Calculated properties

HSE06 gives a defect pair of C incorporated on the B sublattice and Mg incorporated on the B sublattice (CB–MgB) in boron nitride (F-43m, #216) (charge -1, spin 1/2, about C1 symmetry, nucleus: B with 4 N at 1.54 to 1.57 Å, 2.31 Å from the atom with the most spin) (remark: this charge is never the stable one; in a test radical the isotropic part was over 25% off the all-electron value) an isotropic component of the boron-11 hyperfine interaction of 14.7 MHz and a dipolar hyperfine coupling T of ¹¹B (A∥ = a_iso + 2T) of 1.28 MHz.